Q: What does ωB97M-V/SMD//B3LYP-D4 give for the second transition state in the aqueous cleavage of the Si-Si bond of Si(AsH2)(SiH3)(OH)-SiH3 (a cluster model of silicon with arsenic) by HF2⁻ (3 further explicit waters, etchant at 1 mol/L, associative path; at this point: Si-Si breaks)?
A: The Si-Si Wiberg bond order (bond to the leaving group) is 0.15, the intrinsic atomic orbital charge on the central Si is 1.15 e and the intrinsic atomic orbital charge on the leaving Si is -0.26 e.